First-principles data

Formula, System, Functional, Magnetic moment within the departing fragment's atomic spheres at 10.3 fs [μ_B], Magnetic moment within the departing fragment's atomic spheres at 20.8 fs [μ_B], Magnetic moment within the departing fragment's atomic spheres at 32.8 fs [μ_B], Magnetic moment within the departing fragment's atomic spheres at 46.3 fs [μ_B], Magnetic moment within the departing fragment's atomic spheres at 64.3 fs [μ_B], Magnetic moment within the departing fragment's atomic spheres at 86.8 fs [μ_B]
"hydroxylated monoclinic HfO2(-111), with 2.3 terminal OH and 2.3 bridging OH per nm², then modified (OH replaced by Cl: 0.8 per nm²)", "recoil ejection of Hf from the surface, kick along the outward normal to the Hf atom, which has 6 Hf-O and 1 Hf-Cl bonds to the surface and lies 1.91 Å below the highest atom, 1.31 nm² cell at 0 K, one trajectory after a recoil of 23.75 eV, the departing fragment being the kicked atoms with any ligands that hung on them, less any that have broken away", r2SCAN molecular dynamics, 0.00, 0.00, 0.00, 0.00, 0.00, 0.00